First-principles data

Rb<sub>2</sub>ScSbSe<sub>4</sub> in P2/m by r2SCAN -> Voigt–Reuss–Hill shear modulus 24.48 GPa, E<sub>Hill</sub> 61.06 GPa, VRH Poisson's ratio 0.247, isotropic aggregate V<sub>P</sub> 3.972 km s⁻¹, aggregate shear-wave velocity V<sub>S</sub> 2.301 km s⁻¹
NpZn<sub>3</sub> in Pm-3m by SevenNet-l3i5 (machine-learned potential) (remark: not the ground state) -> Voigt–Reuss–Hill shear modulus 25.33 GPa, E<sub>Hill</sub> 63.42 GPa, max. Γ phonon freq. (computed cell) 119.2 cm^-1, VRH Poisson's ratio 0.252
V<sub>5</sub>Cr<sub>3</sub> in P4/mmm by PET-OMat-S (machine-learned potential) -> Voigt–Reuss–Hill shear modulus 29.65 GPa, E<sub>Hill</sub> 84.70 GPa, c<sub>11</sub> 322.8 GPa, c<sub>12</sub> 134.9 GPa, c<sub>13</sub> 135.4 GPa, c<sub>33</sub> 316.9 GPa
Hg<sub>3</sub>HfSe<sub>2</sub>Br<sub>6</sub> in P2<sub>1</sub>/c by PET-MAD-S 1.6 (machine-learned potential) -> Voigt–Reuss–Hill shear modulus 9.18 GPa, E<sub>Hill</sub> 23.78 GPa, max. Γ phonon freq. (computed cell) 223.9 cm^-1, VRH Poisson's ratio 0.295, isotropic aggregate V<sub>P</sub> 2.229 km s⁻¹, aggregate shear-wave velocity V<sub>S</sub> 1.202 km s⁻¹
ZrPd<sub>2</sub>In in P4/mmm by MACE-MPA-0 (machine-learned potential) -> Voigt–Reuss–Hill shear modulus 17.46 GPa, E<sub>Hill</sub> 48.71 GPa, c<sub>11</sub> 104.8 GPa, c<sub>12</sub> 101.8 GPa, c<sub>13</sub> 58.39 GPa, c<sub>33</sub> 80.92 GPa
Rb<sub>2</sub>AsSnH in P2<sub>1</sub>/m by PBEsol -> Voigt–Reuss–Hill shear modulus 8.40 GPa, E<sub>Hill</sub> 21.95 GPa, VRH Poisson's ratio 0.306, isotropic aggregate V<sub>P</sub> 2.764 km s⁻¹, aggregate shear-wave velocity V<sub>S</sub> 1.461 km s⁻¹
ordered Cd<sub>0.375</sub>Hg<sub>0.125</sub>Zn<sub>0.5</sub>Te in R3m by PET-OMat-S (machine-learned potential) -> Voigt–Reuss–Hill shear modulus 16.09 GPa, E<sub>Hill</sub> 42.15 GPa, c<sub>11</sub> 60.69 GPa, c<sub>12</sub> 25.57 GPa, c<sub>13</sub> 22.52 GPa, c<sub>33</sub> 70.65 GPa
Ga<sub>3</sub>BiTe<sub>2</sub> in I4/mmm by MACE-MPA-0 (machine-learned potential) -> Voigt–Reuss–Hill shear modulus 18.30 GPa, E<sub>Hill</sub> 47.97 GPa, c<sub>11</sub> 63.03 GPa, c<sub>12</sub> 40.82 GPa, c<sub>13</sub> 18.55 GPa, c<sub>33</sub> 99.28 GPa
NbSi<sub>2</sub>O<sub>6</sub> in P-31m by MACE-MPA-0 (machine-learned potential) -> Voigt–Reuss–Hill shear modulus 120.8 GPa, E<sub>Hill</sub> 311.4 GPa, c<sub>11</sub> 462.4 GPa, c<sub>12</sub> 198.2 GPa, c<sub>13</sub> 156.8 GPa, c<sub>33</sub> 318.2 GPa
Sr<sub>3</sub>Sc<sub>2</sub>O<sub>5</sub>Te in P4/mmm by SevenNet-l3i5 (machine-learned potential) -> Voigt–Reuss–Hill shear modulus 35.89 GPa, E<sub>Hill</sub> 93.63 GPa, c<sub>11</sub> 145.8 GPa, c<sub>12</sub> 92.76 GPa, c<sub>13</sub> 46.15 GPa, c<sub>33</sub> 95.07 GPa
CrWPt6 in P-6m2 by MACE-MPA-0 (machine-learned potential) -> Voigt–Reuss–Hill shear modulus 91.20 GPa, E<sub>Hill</sub> 244.5 GPa, c<sub>11</sub> 419.1 GPa, c<sub>12</sub> 202.1 GPa, c<sub>13</sub> 169.4 GPa, c<sub>33</sub> 385.6 GPa
ordered In<sub>0.5</sub>Al<sub>0.5</sub>P<sub>0.5</sub>As<sub>0.5</sub> in P3m1 by SevenNet-0 (machine-learned potential) -> Voigt–Reuss–Hill shear modulus 26.40 GPa, E<sub>Hill</sub> 69.80 GPa, c<sub>11</sub> 101.1 GPa, c<sub>12</sub> 50.45 GPa, c<sub>13</sub> 42.76 GPa, c<sub>33</sub> 113.6 GPa